Computed values

Task: estimate the transition-state theory on r2SCAN+rVV10 result for the reaction OH* + PhSH → SPh* + H2O (PhSH = benzenethiol) on methylated amorphous SiO2 (a model of SiOCH), with 2.8 Si-CH3 and 1.4 OH per nm² (1.45 nm² cell, gas at 10 Pa) (remark: not checked against measurements; one patch of a glass that a learned potential made; the slab may have a lower form).
Answer: Arrhenius activation energy of desorption of the gaseous product (250 °C) 0.25 eV, log10 of the prefactor of desorption of the gaseous product in s⁻¹ (250 °C) 14.4 and log10 of the rate constant of desorption of the gaseous product in s⁻¹ (250 °C) 12.0